When a sheet of Pb2Bi2S5 (two layers, parallel, S over a deeper S) is calculated with sX-LDA, the calculated smallest direct gap is 1.024 eV.

We ran AM05 on WRh2Ni (space group I4/mmm, tetragonal) and found that its calculated band gap is 0.00 eV.

When AgIn (space group Pnma, orthorhombic) is calculated with MACE-MPA-0 (machine-learned potential), the formation energy is -0.03 eV per atom.

When LaYRh2In4 (space group Amm2) (1 + 1 superlattice) is calculated with SCAN+rVV10 (remark: doubtful: it includes the strain energy of another functional's geometry), the formation energy is -0.79 eV per atom.

When WIr2 (space group C2/m, monoclinic) is calculated with DFT-r2SCAN, the mean distance from W to its 12 nearest neighbours is 2.741 Å.

When Ru3Co2Cu (space group P3m1, trigonal) is calculated with DFT (LDA), the density of states within about 0.4 eV of the Fermi level is 0.944 states/eV per atom, the spin polarisation near the Fermi level is -21.24 % and the largest spin moment on one atom is 1.551 μB.

We ran DFT-PBEsol on PbSn2S2Se (space group Cmc21) and found that its formation energy is -0.47 eV per atom.

We ran BLYP on Hf2Ir3Ni3 (space group Pmmm, orthorhombic) (remark: doubtful: it includes the strain energy of another functional's geometry) and found that its formation energy is -0.65 eV per atom.

When In2SeS (space group P2/m) (1 + 1 superlattice) is calculated with r2SCAN+D4, the calculated band gap is 1.27 eV.

When K2InCuCl6 (space group Fm-3m, cubic) is calculated with DFT (LDA), the calculated band gap is 0.00 eV.

When ordered TiFeIrAl0.5Ga0.5 (space group P-4m2, tetragonal) (1/1 SL) is calculated with WC (remark: doubtful: it includes the strain energy of another functional's geometry), the formation energy is -0.74 eV per atom.

When PdPtIn3Ga (space group Pma2, orthorhombic) (2/2 SL) is calculated with PET-MAD-S 1.6 (machine-learned potential), the shear modulus (Hill average) is 18.24 GPa, the Young's modulus (Hill average) is 51.27 GPa, the Poisson's ratio (Hill average) is 0.406, the longitudinal speed of sound in a polycrystal is 3.481 km/s, the transverse speed of sound in a polycrystal is 1.388 km/s and the elastic Debye temperature is 169.9 K.

When CoPdMnNi (space group R-3m, rhombohedral) (4/4 SL) is calculated with DFT-PBEsol, the density of states within about 0.4 eV of the Fermi level is 1.409 states/eV per atom, the spin polarisation near the Fermi level is -17.27 % and the largest spin moment on one atom is 1.784 μB.

When La4Au3Ga (space group Pmm2) is calculated with DFT-HSE06, the density of states within about 0.4 eV of the Fermi level is 0.747 states/eV per atom.

We ran HSE06+D3 on a 2D slab of VSe2H (two monolayers stacked with a 180° twist, selenium above hydrogen) and found that its ionization potential is 5.99 eV.

When Y2FeAg (space group P4/mmm, tetragonal) is calculated with r2SCAN+SOC, the density of states within about 0.4 eV of the Fermi level is 0.876 states/eV per atom, the largest spin moment on one atom is 2.020 μB and the largest orbital moment on one atom, in size is 0.048 μB.